Calculations on the reaction GeH2(g) + H* → GeH3* (insertion in a surface bond) at a surface Ge atom next to Ge on H-covered Si(001)-2×1 (2.36 nm² cell) with r²SCAN+rVV10 yield a bond distance of the new Ge-Ge bond in the product state of 2.42 Å and a formed Ge-H bond length in the final state (FS) of 1.53 Å.
With r²SCAN+rVV10, we obtain for the reaction Ge2H6 → GeH3* + GeH3* on clean p(2×2)-reconstructed Ge(100) surface with asymmetric dimers (1.28 nm² of surface per supercell) (remark: other bonds change too) a length of the new Ge-Ge bond in the product (shorter of two) of 2.42 Å and a length of the new Ge-Ge bond in the product (longer of two) of 2.70 Å.